ScInN2 (space group R-3m), +3% uniaxial strain along [0001], other dimensions held | optB88-vdW | calculated Eg 1.59 eV
AlInO6Zn3 (space group R3m), biaxial ε∥ = -2%, (0001) plane | DFT (LDA) | calculated Eg 1.30 eV
calcite-type cobalt carbonate, ε_[0001] = -1.5%, uniaxial | hybrid DFT (HSE06) | calculated Eg 4.56 eV
AlAsGaSb (space group Cm) | DFT-PBE | calculated Eg 0.33 eV
Ba2O6SbV (space group Amm2), in the Pb2SbVO6 lattice | AM05 | calculated Eg 1.91 eV
NbRu2Ta (space group P4/mmm), biaxial ε∥ = -1.5%, (100) plane | DFT-PBEsol | calculated Eg 0.00 eV
Ba2O6RuSn (space group Fm-3m) | optB86b-vdW | calculated Eg 0.00 eV
Se3TaTeW (space group P3m1), ε_[1-100] = +1%, uniaxial | rev-vdW-DF2 | calculated Eg 0.00 eV